Computed values

[r²SCAN with HSE06 band edges] rhombohedral B₄C [R3̄m], V_B, Wyckoff site 18h, x = 0.17, y = 0.83, z = 0.14: number of unpaired electrons per defect of charge +1 = 0.00, number of unpaired electrons per defect of charge 0 = 1, number of unpaired electrons per defect of charge -1 = 0.00
[r²SCAN with HSE06 band edges] Mg₃BN₃ [P6₃/mmc], Li_Mg, Wyckoff 4f, x = 1/3, y = 2/3, z = 0.12 (remark: further charges may be stable): ZPL energy for electron capture by the 0 charge state = 1.39 eV, d_FC (electron capture, initial charge state 0) = 0.53 eV, mean phonon energy of the q → q − 1 electron-capture transition with q = 0 = 75 meV, lower-bound estimate of the Huang–Rhys parameter S for electron trapping in charge state 0 = 7.1, classical barrier for electron capture by multiphonon emission at a center of charge 0 = 0.35 eV, photoluminescence peak energy for radiative recombination of a conduction-band electron with the defect in charge state 0 = 0.86 eV